formula & symmetry & system & theory & remark & result \\
\hline
half-monolayer (2×1) phase of O in triply coordinated sites on Mo(110) & - & N atom (bonded to 2 C and Si, and to Mo of the surface; one of 2 alike) of intact adsorbed SiMe2(NMe2)2, adsorbate coverage of 0.89 per nm² & RPBE ΔSCF on r2SCAN+rVV10 geometries & its lab check passed, but had no case like this & N 1s binding energy (referenced to the Fermi level, calibrated to one measured line) 398.66 eV \\
gallium zinc oxide (amorphous, 1 Ga per 1 Zn) & - & O atom (neighbours Ga at 1.85 Å (which has 3 O), Zn at 1.88 Å (3 O), Zn at 1.92 Å (4 O); 3.3 Å from the defect) at an O vacancy (charge +1; the missing O was bonded to 3 Ga; nearest metals Ga at 1.9 Å, Ga at 2.3 Å, Zn at 2.8 Å, Ga at 3.0 Å and Zn at 3.4 Å) & LAK on r2SCAN geometries & not checked against measurements; a learned potential made the glass; this form is never the stable one in HSE06 & one-third of the trace of the ¹⁷O hyperfine tensor -62.0 MHz; principal ¹⁷O HFCC (smallest in magnitude) -51.2 MHz; intermediate-magnitude ¹⁷O A-tensor principal component -51.5 MHz; largest-magnitude ¹⁷O A-tensor principal component -83.4 MHz \\
zinc- and silicon-codoped wurtzite GaN, with 8.33% and 8.33% of cation sites occupied, respectively & - & (0001) growth plane, 0% biaxial strain, disorder represented by a single quasi-random Ga$_{40}$Zn$_{4}$Si$_{4}$N$_{48}$ supercell & PBEsol & not checked against measurements & ε$_{11}$^S (static, ⊥ c) 10.40; static k value along c at fixed strain 11.59 \\
O out-diffusion at Al-terminated Al$_{3}$Ti(110) & - & 1.4 O atoms/nm², from the most stable subsurface site within 2.15 Å of the surface to the most stable surface site & RPBE + harmonic transition-state theory on rescaled rev-vdW-DF2 geometries and vibrations & not checked against measurements & lg(k/s⁻¹) at 200 °C 9.3; lg(k/s⁻¹) at 300 °C 9.9; lg(k/s⁻¹) at 400 °C 10.3 \\
Ni at the Cu/TaN coincidence phase boundary, (111) plane of Cu against the N-terminated (0001) plane of WC-type TaN & - & on the highest-compression Cu site, 1 solute per 0.66 nm², 4:3 surface-cell ratio, 30° in-plane rotation, TaN under -0.6% and -0.6% strain & r²SCAN & not checked against measurements; an idealized interface, with no sites tried inside the TaN & E$_{seg}$ vs. substitutional solute in bulk Cu (E$_{seg}$ < 0: segregation favored) -0.05 eV \\
4H-SiC & - & interstitial iridium, net spin moment: 1 μB for charge 0, 0 μB for charge -1 & HISS & such values missed their lab check & photon energy of vertical emission on electron capture at charge 0, if radiative 0.67 eV; Franck-Condon photoionization energy for electron release from charge -1 2.01 eV; photon energy of vertical emission on hole capture at charge -1, if radiative 1.67 eV; E$_{opt}$ (vertical), hole photoionization to the valence band from charge 0 3.01 eV \\
gas-phase dissociative electron attachment e⁻ + Pd(allyl)F → Pd(allyl) + F⁻ & - & - & ωB97M-V//ωB97X-D3(BJ) & not checked against measurements & thermodynamic threshold energy at 0 K 0.98 eV \\
(2×1)-reconstructed Si(100) with OH/H-capped dimers (one of each per dimer), every OH on the same side of the row & - & etch step (*Si)2(*SiH)Si(OH) + HBr(g) → (*Si)2SiBr(OH) + *SiH2 (HBr breaking the Si-Si dimer bond), 1.18 nm^2 surface supercell & transition-state theory on rev-vdW-DF2//r2SCAN+rVV10 & r2SCAN+rVV10 missed its lab check on barriers & log10 of the rate per vacant site in s⁻¹ for barrier crossing from the gas phase, 1 Torr and 25 °C -5.3; log10 of the rate per vacant site in s⁻¹ for barrier crossing from the gas phase, 1 Torr and 250 °C -1.9; log10 of the rate per vacant site in s⁻¹ for barrier crossing from the gas phase, 1 Torr and 600 °C 0.0; log10 k$_{ads}$→TS (s⁻¹) at 25 °C, adsorbed state as reactant -2.6; log10 k$_{ads}$→TS (s⁻¹) at 250 °C, adsorbed state as reactant 4.1; log10 k$_{ads}$→TS (s⁻¹) at 600 °C, adsorbed state as reactant 7.7 \\
amorphous In-Ga-Zn oxide (In:Ga:Zn = 3:1:1) & - & O atom (bonded to 3 In; 2.88 Å from the defect) at interstitial H (charge +1; as a hydroxyl; nearest metals Zn at 2.4 Å, In at 2.6 Å, Ga at 2.7 Å, In at 3.1 Å and In at 3.1 Å) & LAK on r2SCAN geometries & such values missed their lab check; a learned potential made the glass & ¹⁷O quadrupole coupling constant (C_Q) 4.41 MHz \\
oxygen-vacancy–hydrogen complex near the interface of an amorphous Al$_{2}$O$_{3}$ film on amorphous In$_{3}$GaZn$_{2}$O$_{8}$ & - & 0.6 Å from interface 2 on the amorphous In$_{3}$GaZn$_{2}$O$_{8}$ side & TASK & one site in one model; the passivant doesn't stay bonded at the defect; the same calculation in HSE06 missed its lab check & trap energy E$_{T}$ − E$_{V}$ for the +3/+1 transition, with respect to the a-In$_{3}$GaZn$_{2}$O$_{8}$ valence band 1.00 eV \\
bare (010) surface of NiSi (space group Pnma, b < a and b < c) & - & Si atom (bonded to 3 Cl and Si; one of 2 alike) of intact adsorbed Si2Cl6, adsorbate coverage of 0.89 per nm² & PBEsol ΔSCF on r2SCAN+rVV10 geometries & not checked against measurements; the thin slab distorts; the surface is metastable, as it has a lower form; at best metastable, as a reacted form is lower & Si 2p3/2 core-level shift (CLS) referenced to Si with 3 Cl and one Si as neighbors in the free Si$_{2}$Cl$_{6}$ molecule, with the surface's pre-adsorption work function added -1.44 eV \\
decomposition of adsorbed CCHCHC(O)CHC to adsorbed CHCHC and adsorbed CCHCO on the Ru(10$\bar{1}$5) surface & - & - & rev-vdW-DF2 & this method missed its lab check & E$_{a}$ from the adsorbed reactant 0.52 eV \\
polar orthorhombic (Pca21) ZrO$_{2}$ with Ba on 3.12% of the cation sites and compensating vacancies on 1.56% of the O sites & - & (001) film, +3% biaxial strain, Zr$_{31}$BaO$_{63}$ SQS cell, homogeneous polarization switching with polar and spacer layers interchanged & LDA & not checked against measurements & ΔE between final and initial polarization states, E$_{final}$ − E$_{initial}$, with dopants kept on their original sites 16.6 meV per formula unit; spontaneous polarisation along c, taken as half the switched charge 41.3 μC/cm2 \\
wurtzite GaN with Hf on 6.25% of the cation sites and compensating vacancies on 2.08% of the cation sites & - & stress-free, one quasi-random Ga44Hf3N48 cell & PBEsol & not checked against measurements & c-axis longitudinal speed of sound under open-circuit conditions 7.29 km/s \\
clean Ni(111) surface after uptake of 19.2 S atoms/nm² & - & removal of one surface atom as Ni(g), 0.62 nm^2 surface supercell & r2SCAN+rVV10 & not checked against measurements; a rebuilt layer, which a real surface needn't reach; an upper bound; its electronic state is in doubt & E$_{removal}$ (easiest site found, any ligands from the surface) 5.43 eV \\
low-density non-crystalline InGaZnO$_{4}$ (mass density 5.24 g/cm³) & - & O atom (bonded to 1 In, 1 Ga and 1 Zn; 3.19 Å from the defect) at an O vacancy holding two H (charge 0; as two H on metals; the missing O was bonded to 2 Ga and 1 Zn; nearest metals Ga at 1.9 Å, Zn at 2.1 Å, Ga at 2.2 Å, In at 3.4 Å and Ga at 3.7 Å) & r²SCAN & such values missed their lab check; a learned potential made the glass; the sign means little, as η is near 1 & ¹⁷O quadrupole coupling constant (C_Q) 5.12 MHz; EFG asymmetry parameter η 0.90 \\
monoclinic-phase HfO$_{2}$($\bar{1}$11) without adsorbates & - & one impact of a neutral 50 eV Ar atom, incident along the normal, aimed at a point 0.1 Å from the middle of the widest gap between the top atoms, on a line that passes 0.30 Å from O 2.0 Å below the top and 1.78 Å from Hf 1.5 Å below the top, slab at 0 K, depths below the host's highest atom, negative above it & r2SCAN molecular dynamics & one trajectory, not a mean & E$_{kin}$,proj(t = 0.8 fs) 50.03 eV; E$_{kin}$,proj(t = 5 fs) 49.99 eV; E$_{kin}$,proj(t = 9.2 fs) 49.61 eV; E$_{kin}$,proj(t = 13.4 fs) 48.20 eV; E$_{kin}$,proj(t = 17.7 fs) 43.64 eV; E$_{kin}$,proj(t = 22.5 fs) 29.26 eV \\
N_O in amorphous In-Ga oxide (In:Ga = 1:1) & - & n-type limit (E$_{F}$ at the CBM), chemical potentials set by ½N$_{2}$ and ½O$_{2}$, original first shell of the O site: Ga at 1.83 Å, In at 2.09 and 2.10 Å & DD-PBE0 & a learned potential made the glass; not checked against measurements, and a related check on crystals missed; a single hole may be bound too weakly; one site in one model & defect formation energy E^f[X^q] for q = 0 4.64 eV \\
pristine Co(0001) & - & ordered monolayer of the phosphonic acid C4H11O3P (R-PO(OH)2 → RPO3H* + ½ H2, R = butyl), packing density 4.76 molecules/nm², 1 per supercell & optB88-vdW on rev-vdW-DF2 geometries & not checked against measurements; noisy by about 0.05 eV & Φ$_{bare}$ 5.23 eV \\
ZnO:B (P63mc, [B] = 2.6×10²¹ cm⁻³, 6.25% of Zn sites) & - & without spin-orbit coupling, periodic arrangement of neutral dopant atoms, undoped bulk r2SCAN cell dimensions & LAK on r2SCAN geometries & not checked against measurements; the mass is rough, as the band is strongly mixed & zone-folding-corrected Fermi velocity ratio v$_{F}$(doped)/v$_{F}$(undoped band) 0.84 \\
β-Si$_{3}$N$_{4}$ & No. 176 & substitutional platinum on the silicon site, charge -1, spin 1/2, about C1 symmetry, nucleus: N with 2 Si at 1.66 Å and 1 Pt at 2.12 Å, 2.12 Å from the atom with the most spin & DD-PBE0 on HSE06 geometries & - & isotropic ¹⁴N hfcc 47.9 MHz; axial part b of the ¹⁴N hyperfine interaction (A∥ = a$_{iso}$ + 2b) 10.3 MHz; ¹⁴N nuclear quadrupole coupling constant -2.34 MHz; spin-up minus spin-down electron count in the atom's Voronoi cell 0.206 electrons \\
cubic HfSn & No. 198 & r2SCAN-optimized geometry & LAK + Boltzmann transport with a constant mean free path & not checked against measurements; the lattice has imaginary phonons at 295 K in one or more functionals & Δρ$_{⊥}$/ρ$_{0}$ (orbital, averaged over three axes, Bλ = 100 T·nm) 0.94 %; Δρ$_{⊥}$/ρ$_{0}$ (orbital, averaged over three axes, Bλ = 1000 T·nm) 36 %; ordinary (orbital) longitudinal magnetoresistance averaged over three axes at a field–mean-free-path product of 100 T nm 0.59 %; ordinary (orbital) longitudinal magnetoresistance averaged over three axes at a field–mean-free-path product of 1000 T nm 18 % \\
hexagonal TaN & No. 189 & Cl bound to the Ta vacancy, most stable of the nonequivalent Ta vacancy sites & PBEsol on rescaled r2SCAN geometries & not checked against measurements; the small cell strains the interstitial, raising its energy; includes the vacancy's move to another kind of site & log₁₀ c$_{v}$ for 50% Cl trapping at 100 °C (c$_{v}$ in vacancies per host atom) -52.7; log₁₀ c$_{v}$ for 50% Cl trapping at 400 °C (c$_{v}$ in vacancies per host atom) -29.3; log₁₀ c$_{v}$ for 50% Cl trapping at 800 °C (c$_{v}$ in vacancies per host atom) -18.4 \\
dissociative electron attachment to gas-phase HfCl$_{2}$(OH)$_{2}$ yielding HfCl(OH)$_{2}$⁻ + Cl & - & - & B2GP-PLYP-D3(BJ)//ωB97X-D3(BJ) & not checked against measurements & thermodynamic threshold energy at 0 K 4.57 eV \\
TiCpNCl3 adsorbed on N/Ti-terminated TiN(100) & - & - & rev-vdW-DF2 & - & Ti-N bond length of the adsorbed species 1.78 Å \\
vacant O site near the boundary between non-crystalline SiO$_{2}$ and non-crystalline InGaZnO$_{4}$ & - & 3.1 Å into the amorphous InGaZnO4 from interface 2, total charge +1, reaction: H in the O vacancy → the vacancy + H on a nearby anion & r2SCAN + harmonic transition-state theory & one path at one site in one model; the products have a lower arrangement; only H's modes are counted; no tunnelling; not checked against measurements & k$_{H}$/k$_{D}$ for the reverse reaction at 125 °C 4.6; k$_{H}$/k$_{D}$ for the reverse reaction at 400 °C 2.5 \\
the gas-phase reaction TeH(iPr) → TeH + iPr & - & - & ωB97M-V//PBE0-D3(BJ) & spin-orbit coupling is treated only roughly & enthalpy of bond dissociation at 298 K 198.2 kJ mol⁻¹; Gibbs free energy of reaction at 298 K and 1 bar 152 kJ mol⁻¹; Gibbs free energy of reaction at 500 K and 1 bar 120 kJ mol⁻¹; Gibbs free energy of reaction at 700 K and 1 bar 90 kJ mol⁻¹ \\
zinc-blende Ge$_{0.5}$Si$_{0.5}$ & - & substitutional erbium on the silicon site, ordered approximant, charge state q = +1, with Er off-centering & HSE06 & rough, as its electronic state depends on the k-points & Er self-force constant along the softest principal axis 4.6 eV/Å²; on-site IFC of Er (intermediate axis) 7.1 eV/Å²; on-site force constant of Er along the stiffest direction 14.0 eV/Å² \\
Hf$_{0.5}$Zr$_{0.5}$O$_{2}$ + 6.25 at.% Al (cation basis), orthorhombic Pbca, antipolar, with 1.56% of O sites empty to balance the dopant charge & - & epitaxial constraint: polar phase (001), biaxial strain +3%, orientation of lowest energy for this phase, 1 SQS, Hf$_{15}$Zr$_{15}$Al$_{2}$O$_{63}$ & r2SCAN+rVV10 & not checked against measurements & shortest axis of the pseudocubic unit cell 4.877 Å; pseudocubic lattice parameter b$_{pc}$, with a$_{pc}$ ≤ b$_{pc}$ ≤ c$_{pc}$ 5.169 Å; longest cell edge in the pseudocubic setting 5.397 Å \\
polar o-phase (Pca21) ZrO$_{2}$ (001) film with 6 layers of metal ions and vacuum on both sides & - & P ∥ c, 3 H$_{2}$O(ads) per face and 1 H⁺ transferred (+ face → − face) per 27 Å² cell & r2SCAN+rVV10 & the same calculation in HSE06 missed its lab check; some molecules are loosely bound and turn easily; sensitive to the arrangement of H; the k-mesh can miss a band edge & IE from the bulk valence band edge (P⁺ face) 6.34 eV; bulk-based ionization potential (IP) of the negative polar face 5.44 eV \\
gaseous Mo(iPr)F5⁻ & - & doublet, anion of: pentafluoro(isopropyl)molybdenum & ωB97X-D3(BJ) & - & distance between the central Mo atom and a coordinating C atom 2.150 Å; center-to-ligand d$_{min}$(Mo–F) 1.866 Å; max. central atom-ligand distance d(Mo-F) 1.932 Å; smallest ∠(C–Mo–F) 78 °; θ$_{max}$(C–Mo–F) 157 °; smallest angle subtended at molybdenum by two bonded fluorine atoms 79 ° \\
the reaction SiCl* → Cl* + Si* on Si-terminated Mo5Si3(110) & - & - & RPBE//rev-vdW-DF2 & not checked against measurements & energy of reaction with all species adsorbed separately 0.01 eV \\